Relaxed structures from a DFT study of interstitial Li at the P core of the Lomer edge dislocation in GaP (F-43m)

They can include metastable forms and reference structures, such as a clean host or a free molecule. Learned potentials proposed many of the starting structures, and made any amorphous part.

The defect in the dipole's cell (Ga280LiP280, charge -1), relaxed in r2SCAN:
561
Lattice="19.1433 -19.3605 -1.9294 19.1434 19.3605 1.9258 0 0 15.4207" pbc="T T T"
Ga 19.196 -17.284 0.003
P 21.209 -15.909 0.002
P 17.43 -15.807 0.021
Ga 19.665 -11.76 0.003
Ga 23.496 -11.805 0
Ga 15.907 -11.675 0
Ga 12.146 -11.512 -0.002
P 25.492 -10.461 0
P 21.6 -10.382 0.001
P 10.207 -10.257 0
P 14.076 -10.263 0
P 17.819 -10.338 0
Ga 8.291 -6.416 0.001
Ga 12.116 -6.416 0
Ga 15.869 -6.312 0
Ga 19.59 -6.223 -0.001
Ga 23.451 -6.207 -0.001
Ga 27.37 -6.15 -0.001
Ga 31.305 -6.144 -0.001
P 10.204 -5.162 0
P 6.456 -5.025 0.001
P 13.952 -5.025 0
P 17.653 -4.842 0
P 21.464 -4.83 -0.001
P 25.349 -4.773 -0.001
P 33.331 -4.779 -0.001
P 29.328 -4.708 -0.001
Ga 9 -1.192 0
Ga 11.419 -1.193 0.001
Ga 30.043 -1.236 -0.001
Ga 5.341 -0.791 0.001
Ga 15.087 -0.791 0
Li 32.62 -0.797 -0.001
Ga 1.509 -0.707 0.001
Ga 18.942 -0.713 0
Ga 22.834 -0.658 -0.001
Ga 26.871 -0.597 -0.001
Ga 35.923 -0.583 -0.002
P 18.786 -18.641 1.922
Ga 17.611 -14.477 1.946
Ga 21.405 -14.547 1.931
P 23.413 -13.2 1.929
P 19.564 -13.117 1.937
P 15.833 -12.997 1.929
Ga 10.205 -8.967 1.927
Ga 14.065 -8.97 1.927
Ga 17.821 -8.999 1.928
Ga 21.6 -8.995 1.929
Ga 25.48 -9.033 1.93
P 8.271 -7.706 1.928
P 12.139 -7.705 1.928
P 15.944 -7.626 1.928
P 19.687 -7.592 1.928
P 23.529 -7.613 1.927
P 27.406 -7.58 1.932
Ga 10.204 -3.882 1.928
Ga 6.574 -3.717 1.929
Ga 13.835 -3.718 1.928
Ga 17.46 -3.484 1.927
Ga 21.277 -3.452 1.925
Ga 25.203 -3.372 1.932
Ga 33.453 -3.378 1.934
Ga 29.317 -3.268 1.942
P 8.449 -2.429 1.928
P 11.961 -2.431 1.929
P 4.917 -2.129 1.928
P 15.492 -2.129 1.927
P 19.277 -2.065 1.927
P 23.129 -2.032 1.924
P 27.127 -1.951 1.949
P 35.546 -2.009 1.901
Ga 7.867 1.832 1.929
Ga 12.554 1.831 1.928
Ga 3.902 2.017 1.931
Ga 16.527 2.012 1.927
Ga 20.386 2.06 1.926
Ga 24.171 2.116 1.914
Ga 34.624 2.187 1.923
Ga 31.016 2.516 1.898
Ga 27.686 2.604 1.945
P 10.211 2.983 1.929
P 6.002 3.333 1.929
P 14.423 3.328 1.928
P 18.37 3.44 1.928
P 22.189 3.494 1.927
P 25.74 3.786 1.936
P 32.948 3.755 1.927
P 29.381 4.099 1.924
Ga 8.27 7.413 1.929
Ga 12.146 7.413 1.928
Ga 16.063 7.553 1.928
Ga 19.899 7.589 1.927
Ga 23.646 7.692 1.927
Ga 27.414 7.847 1.925
P 10.206 8.877 1.929
P 14.065 8.9 1.928
P 17.962 8.971 1.928
P 21.734 9.026 1.927
P 25.482 9.095 1.926
Ga 19.956 13.144 1.927
Ga 23.682 13.05 1.927
Ga 16.095 13.155 1.928
P 18.079 14.536 1.927
P 21.896 14.52 1.927
P 31.485 -1.998 1.967
Ga 35.853 -0.662 3.841
Ga 31.902 -0.602 3.835
P 34.048 0.809 3.827
P 28.224 1.288 3.85
Ga 33.036 5.083 3.845
Ga 29.36 5.355 3.846
Ga 18.254 15.924 3.848
Ga 19.163 -17.301 3.852
P 17.365 -15.861 3.854
P 21.182 -15.919 3.854
Ga 19.664 -11.76 3.863
Ga 23.493 -11.807 3.857
Ga 15.904 -11.672 3.854
Ga 12.144 -11.508 3.857
P 25.49 -10.464 3.857
P 21.598 -10.381 3.858
P 10.205 -10.255 3.856
P 14.075 -10.26 3.857
P 17.817 -10.337 3.856
Ga 8.292 -6.416 3.856
Ga 12.116 -6.415 3.855
Ga 15.869 -6.311 3.855
Ga 19.589 -6.222 3.855
Ga 23.447 -6.211 3.856
Ga 27.367 -6.15 3.868
Ga 31.311 -6.137 3.859
P 10.204 -5.161 3.856
P 6.456 -5.025 3.856
P 13.952 -5.025 3.856
P 17.653 -4.84 3.854
P 21.464 -4.829 3.854
P 25.348 -4.781 3.856
P 33.341 -4.784 3.859
P 29.323 -4.703 3.872
Ga 8.994 -1.191 3.856
Ga 11.415 -1.191 3.856
Ga 5.321 -0.791 3.856
Ga 15.087 -0.791 3.855
Ga 1.463 -0.71 3.853
Ga 18.943 -0.714 3.855
Ga 22.828 -0.67 3.853
Ga 26.767 -0.582 3.855
P 7.425 0.514 3.855
P 12.986 0.514 3.856
P 3.52 0.668 3.855
P 16.892 0.665 3.855
P 20.766 0.713 3.854
P 24.648 0.79 3.853
P 30.467 1.282 3.855
Ga 10.209 4.449 3.857
Ga 6.156 4.715 3.858
Ga 14.263 4.712 3.856
Ga 18.16 4.807 3.855
Ga 21.972 4.853 3.854
Ga 25.65 5.1 3.861
P 8.25 5.967 3.857
P 12.168 5.967 3.856
P 16.15 6.157 3.856
P 20.012 6.221 3.855
P 23.714 6.372 3.859
P 27.423 6.563 3.852
P 31.285 6.573 3.856
Ga 10.203 10.321 3.858
Ga 14.07 10.331 3.857
Ga 17.955 10.363 3.855
Ga 21.729 10.366 3.855
Ga 25.488 10.39 3.854
P 16.023 11.746 3.855
P 23.609 11.734 3.854
P 12.138 11.784 3.86
P 19.863 11.772 3.855
Ga 22.088 15.878 3.855
P 20.273 17.3 3.851
P 18.78 -18.646 5.782
Ga 21.393 -14.554 5.782
Ga 17.581 -14.508 5.782
P 23.403 -13.206 5.781
P 19.543 -13.136 5.782
P 15.833 -12.995 5.783
Ga 10.204 -8.965 5.783
Ga 14.065 -8.967 5.783
Ga 17.82 -8.997 5.783
Ga 21.601 -8.992 5.783
Ga 25.479 -9.036 5.786
P 8.27 -7.704 5.784
P 12.138 -7.704 5.783
P 15.944 -7.624 5.783
P 19.687 -7.591 5.782
P 23.531 -7.613 5.783
P 27.408 -7.584 5.789
Ga 10.204 -3.882 5.783
Ga 6.573 -3.716 5.784
Ga 13.835 -3.716 5.783
Ga 17.463 -3.483 5.782
Ga 21.285 -3.453 5.781
Ga 25.224 -3.378 5.78
Ga 33.471 -3.375 5.78
Ga 29.35 -3.243 5.778
P 8.448 -2.429 5.783
P 11.96 -2.429 5.784
P 4.914 -2.129 5.783
P 15.494 -2.129 5.783
P 19.282 -2.066 5.782
P 23.143 -2.034 5.781
P 35.548 -2.028 5.775
P 27.151 -1.933 5.782
P 31.544 -1.934 5.784
Ga 7.856 1.83 5.784
Ga 12.554 1.83 5.783
Ga 3.882 2.013 5.784
Ga 16.528 2.011 5.782
Ga 20.388 2.058 5.782
Ga 24.172 2.118 5.781
Ga 34.523 2.114 5.768
Ga 27.7 2.568 5.778
Ga 31.001 2.565 5.777
P 10.207 2.981 5.783
P 5.989 3.329 5.783
P 14.424 3.327 5.783
P 18.372 3.439 5.783
P 22.19 3.493 5.783
P 25.757 3.769 5.782
P 32.941 3.769 5.78
P 29.351 4.115 5.779
Ga 8.268 7.412 5.785
Ga 12.146 7.412 5.784
Ga 16.064 7.552 5.784
Ga 19.899 7.589 5.782
Ga 23.645 7.694 5.785
Ga 27.414 7.847 5.779
P 10.206 8.875 5.785
P 14.066 8.898 5.784
P 17.962 8.971 5.783
P 21.733 9.028 5.784
P 25.482 9.096 5.781
Ga 23.683 13.05 5.782
Ga 16.103 13.149 5.785
Ga 19.956 13.146 5.78
P 18.08 14.541 5.777
P 21.897 14.519 5.782
Ga 19.163 -17.301 7.712
P 17.365 -15.861 7.71
P 21.182 -15.92 7.71
Ga 19.663 -11.761 7.702
Ga 23.491 -11.81 7.707
Ga 15.903 -11.673 7.711
Ga 12.144 -11.509 7.709
P 25.487 -10.469 7.708
P 21.597 -10.383 7.705
P 10.205 -10.255 7.71
P 14.074 -10.26 7.709
P 17.817 -10.338 7.709
Ga 8.292 -6.415 7.712
Ga 12.117 -6.415 7.711
Ga 15.869 -6.31 7.711
Ga 19.591 -6.222 7.71
Ga 23.451 -6.209 7.71
Ga 27.376 -6.137 7.709
Ga 31.32 -6.134 7.709
P 10.204 -5.161 7.711
P 6.456 -5.024 7.711
P 13.952 -5.024 7.711
P 17.655 -4.84 7.71
P 21.467 -4.828 7.71
P 25.354 -4.775 7.709
P 33.343 -4.776 7.709
P 29.347 -4.668 7.709
Ga 8.993 -1.19 7.711
Ga 11.415 -1.19 7.711
Ga 5.318 -0.791 7.712
Ga 15.088 -0.791 7.71
Ga 1.46 -0.713 7.712
Ga 18.945 -0.715 7.71
Ga 22.832 -0.672 7.71
Ga 35.858 -0.67 7.708
Ga 26.784 -0.583 7.709
Ga 31.914 -0.585 7.709
P 7.422 0.513 7.711
P 12.986 0.513 7.71
P 3.515 0.666 7.712
P 16.893 0.665 7.71
P 20.769 0.712 7.71
P 24.656 0.785 7.71
P 34.039 0.791 7.708
P 28.229 1.291 7.709
P 30.47 1.29 7.709
Ga 10.207 4.447 7.711
Ga 6.149 4.711 7.711
Ga 14.263 4.711 7.71
Ga 18.161 4.806 7.71
Ga 21.973 4.853 7.71
Ga 25.659 5.09 7.709
Ga 33.04 5.087 7.709
Ga 29.351 5.359 7.709
P 8.246 5.964 7.711
P 12.167 5.964 7.711
P 16.151 6.155 7.71
P 20.013 6.221 7.71
P 23.72 6.366 7.71
P 27.419 6.568 7.709
P 31.282 6.569 7.709
Ga 10.206 10.319 7.713
Ga 14.073 10.33 7.712
Ga 17.957 10.361 7.711
Ga 21.728 10.369 7.709
Ga 25.489 10.389 7.71
P 16.026 11.743 7.712
P 23.61 11.733 7.71
P 12.14 11.785 7.714
P 19.861 11.775 7.709
Ga 18.262 15.913 7.708
Ga 22.086 15.879 7.709
P 20.268 17.298 7.708
P 18.786 -18.641 9.643
Ga 17.61 -14.477 9.619
Ga 21.404 -14.549 9.633
P 23.411 -13.202 9.635
P 19.563 -13.118 9.627
P 15.833 -12.997 9.637
Ga 10.205 -8.967 9.639
Ga 14.066 -8.97 9.638
Ga 17.821 -8.999 9.637
Ga 21.599 -8.997 9.634
Ga 25.479 -9.037 9.632
P 8.271 -7.706 9.639
P 12.139 -7.705 9.638
P 15.944 -7.626 9.638
P 19.687 -7.592 9.637
P 23.529 -7.616 9.634
P 27.407 -7.584 9.629
Ga 10.204 -3.882 9.639
Ga 6.573 -3.716 9.639
Ga 13.835 -3.716 9.639
Ga 17.463 -3.483 9.638
Ga 21.285 -3.453 9.638
Ga 25.224 -3.378 9.639
Ga 33.471 -3.375 9.638
Ga 29.35 -3.243 9.64
P 8.448 -2.429 9.638
P 11.96 -2.429 9.639
P 4.914 -2.129 9.64
P 15.494 -2.129 9.638
P 19.282 -2.066 9.638
P 23.143 -2.034 9.638
P 35.548 -2.028 9.642
P 27.151 -1.933 9.637
P 31.544 -1.934 9.634
Ga 7.856 1.83 9.639
Ga 12.554 1.83 9.638
Ga 3.882 2.012 9.639
Ga 16.528 2.011 9.638
Ga 20.388 2.058 9.638
Ga 24.171 2.118 9.639
Ga 34.523 2.114 9.649
Ga 27.7 2.568 9.64
Ga 31.001 2.565 9.641
P 10.207 2.981 9.638
P 5.988 3.328 9.639
P 14.424 3.327 9.638
P 18.372 3.439 9.638
P 22.19 3.493 9.637
P 25.757 3.769 9.636
P 32.941 3.769 9.638
P 29.351 4.115 9.639
Ga 8.268 7.409 9.638
Ga 12.146 7.41 9.638
Ga 16.065 7.551 9.638
Ga 19.9 7.588 9.638
Ga 23.644 7.694 9.634
Ga 27.414 7.847 9.64
P 10.207 8.872 9.638
P 14.067 8.896 9.638
P 17.964 8.969 9.638
P 21.733 9.028 9.636
P 25.482 9.096 9.638
Ga 19.958 13.143 9.638
Ga 23.682 13.05 9.637
Ga 16.104 13.151 9.638
P 18.083 14.537 9.638
P 21.896 14.52 9.638
P 17.429 -15.807 11.544
P 29.323 -4.704 11.546
Ga 19.195 -17.285 11.562
P 21.208 -15.91 11.562
Ga 19.665 -11.761 11.562
Ga 23.495 -11.806 11.563
Ga 15.907 -11.675 11.566
Ga 12.146 -11.512 11.568
P 25.491 -10.464 11.562
P 21.6 -10.382 11.563
P 10.207 -10.257 11.566
P 14.076 -10.263 11.566
P 17.819 -10.338 11.565
Ga 8.292 -6.416 11.566
Ga 12.117 -6.416 11.566
Ga 15.869 -6.312 11.565
Ga 19.59 -6.223 11.565
Ga 23.447 -6.213 11.562
Ga 27.366 -6.151 11.55
Ga 31.311 -6.137 11.559
P 10.204 -5.162 11.566
P 6.456 -5.025 11.566
P 13.952 -5.026 11.565
P 17.654 -4.841 11.565
P 21.464 -4.829 11.566
P 25.347 -4.782 11.562
P 33.341 -4.784 11.559
Ga 8.994 -1.191 11.566
Ga 11.415 -1.19 11.566
Ga 5.321 -0.791 11.567
Ga 15.087 -0.791 11.565
Ga 1.463 -0.71 11.57
Ga 18.943 -0.714 11.565
Ga 22.828 -0.67 11.567
Ga 35.853 -0.662 11.576
Ga 26.767 -0.582 11.564
Ga 31.902 -0.602 11.583
P 7.425 0.514 11.567
P 12.986 0.514 11.566
P 3.52 0.668 11.568
P 16.892 0.665 11.565
P 20.766 0.713 11.566
P 24.648 0.79 11.567
P 34.048 0.809 11.589
P 28.224 1.287 11.568
P 30.467 1.282 11.564
Ga 10.209 4.448 11.565
Ga 6.155 4.713 11.565
Ga 14.263 4.711 11.566
Ga 18.161 4.806 11.565
Ga 21.972 4.852 11.566
Ga 25.65 5.1 11.557
Ga 33.036 5.083 11.573
Ga 29.36 5.355 11.572
P 8.25 5.965 11.565
P 12.168 5.965 11.566
P 16.151 6.155 11.566
P 20.013 6.221 11.565
P 23.714 6.372 11.56
P 27.423 6.563 11.567
P 31.285 6.573 11.562
Ga 10.205 10.318 11.564
Ga 14.073 10.33 11.564
Ga 17.958 10.36 11.565
Ga 21.729 10.367 11.565
Ga 25.488 10.389 11.565
P 16.026 11.743 11.564
P 23.609 11.734 11.565
P 12.14 11.785 11.563
P 19.863 11.773 11.566
Ga 18.262 15.913 11.568
Ga 22.086 15.879 11.566
P 20.268 17.298 11.567
P 18.86 -18.626 13.493
Ga 17.611 -14.479 13.493
Ga 21.409 -14.546 13.492
P 23.416 -13.199 13.492
P 19.565 -13.118 13.493
P 15.835 -12.998 13.493
Ga 10.205 -8.967 13.494
Ga 14.066 -8.971 13.493
Ga 17.822 -8.999 13.493
Ga 21.6 -8.995 13.492
Ga 25.481 -9.033 13.49
P 8.271 -7.706 13.494
P 12.139 -7.706 13.493
P 15.945 -7.627 13.493
P 19.687 -7.592 13.492
P 23.53 -7.614 13.492
P 27.407 -7.58 13.487
Ga 10.204 -3.882 13.493
Ga 6.574 -3.717 13.493
Ga 13.835 -3.718 13.493
Ga 17.46 -3.484 13.493
Ga 21.277 -3.452 13.494
Ga 25.203 -3.373 13.486
Ga 33.452 -3.378 13.484
Ga 29.317 -3.269 13.476
P 8.449 -2.429 13.494
P 11.961 -2.431 13.493
P 4.917 -2.129 13.496
P 15.492 -2.129 13.493
P 19.276 -2.065 13.493
P 23.129 -2.032 13.495
P 27.126 -1.952 13.47
P 31.485 -1.997 13.451
P 35.546 -2.009 13.516
Ga 7.867 1.832 13.493
Ga 12.555 1.831 13.493
Ga 3.901 2.017 13.493
Ga 16.527 2.012 13.493
Ga 20.386 2.06 13.494
Ga 24.171 2.116 13.506
Ga 34.624 2.187 13.494
Ga 31.016 2.516 13.52
Ga 27.686 2.604 13.473
P 10.211 2.983 13.493
P 6.002 3.332 13.493
P 14.424 3.328 13.494
P 18.371 3.44 13.493
P 22.189 3.494 13.493
P 25.74 3.786 13.483
P 32.948 3.755 13.491
P 29.381 4.099 13.494
Ga 8.27 7.412 13.492
Ga 12.146 7.412 13.493
Ga 16.064 7.552 13.493
Ga 19.899 7.589 13.493
Ga 23.646 7.692 13.492
Ga 27.414 7.847 13.494
P 10.207 8.875 13.492
P 14.066 8.898 13.492
P 17.963 8.971 13.493
P 21.734 9.026 13.492
P 25.482 9.095 13.493
Ga 23.682 13.05 13.492
Ga 16.103 13.149 13.492
Ga 19.956 13.145 13.495
P 18.08 14.54 13.498
P 21.897 14.52 13.493
P 7.438 0.516 15.422
P 12.987 0.514 15.421
P 3.55 0.672 15.422
P 16.891 0.666 15.42
P 20.764 0.714 15.42
P 24.664 0.783 15.42
P 34.222 0.963 15.419
P 30.424 1.207 15.42
P 28.182 1.372 15.419
Ga 10.21 4.45 15.421
Ga 6.159 4.715 15.422
Ga 14.263 4.712 15.421
Ga 18.16 4.807 15.421
Ga 21.972 4.853 15.42
Ga 25.656 5.095 15.42
Ga 33.042 5.076 15.419
Ga 29.358 5.35 15.419
P 8.252 5.968 15.421
P 12.168 5.967 15.421
P 16.151 6.157 15.421
P 20.012 6.222 15.421
P 23.717 6.369 15.42
P 27.425 6.562 15.42
P 31.287 6.566 15.419
Ga 10.203 10.321 15.419
Ga 14.071 10.331 15.419
Ga 17.955 10.363 15.421
Ga 21.729 10.366 15.42
Ga 25.488 10.39 15.42
P 16.023 11.745 15.421
P 23.609 11.734 15.42
P 12.138 11.784 15.417
P 19.863 11.772 15.421
Ga 18.254 15.924 15.428
Ga 22.087 15.878 15.42
P 20.273 17.3 15.425
